DFT results

wurtzite CdSe [P63mc, hexagonal], +1% uniaxial strain along [1-100] by HSE -> calculated minimum vertical band gap 1.535 eV [expt.: unstrained CdSe (P63mc): band gap 1.74 eV (300 K)]